Calculated properties

Bi3Sb5P6Se2 (space group Cm) by r2SCAN (remark: doubtful: it relaxed to a cell whose proportions differ from the given one's by over 8%) -> E_f 0.1 eV/atom
In2Al3O8 (space group C2/m) by r2SCAN -> ρ 5.322 g/cm3, nearest-neighbor distance averaged over all atoms 1.915 angstrom, cell length a 10.40 angstrom, lattice parameter b 5.767 angstrom, unit cell dimension c 4.882 angstrom, conventional unit-cell parameter β 110.8 °
NiZrP2 (space group P4/nmm), sulfur substitutional on phosphorus (S(P)) (8-fold site), site fraction 1/16 by LDA (remark: doubtful: it includes the strain energy of another functional's geometry) -> substitutional energy -0.3 eV
ZrRhGa (space group P-62m) by vdW-DF2 -> DOS near E_F (about ±0.2 eV) 0.609 states/eV per atom